| Formula | Case | Functional | Remark | Nearest surface Si distance from adsorbate Mo [Å] | Shortest molybdenum-molybdenum bond from adsorbate to surface [Å] | Nearest surface Mo distance from adsorbate Cl [Å] | Nearest surface Si distance from adsorbate Cl [Å] | Maximum Mo–Cl bond distance in the adsorbate [Å] |
|---|---|---|---|---|---|---|---|---|
| MoCl$_5$ on Si-precovered Mo(321) (5.4 Si/nm²) | 1.11 nm² cell | rev-vdW-DF2 | an adsorbed state may be short-lived; it may split as it lands | 2.45 | 2.76 | 2.45 | 2.28 | 2.62 |